Computed values

HSEsol run on TaRh (P4/nmm) finished: density of states within about 0.2 eV of the Fermi energy = 0.583 states/eV per atom, average Fermi velocity = 5.555 10⁵ m/s
LAK run on TaAu5 (P4/mmm), uniaxial strain ε = -1.5% along [100] finished: density of states within about 0.2 eV of the Fermi energy = 0.421 states/eV per atom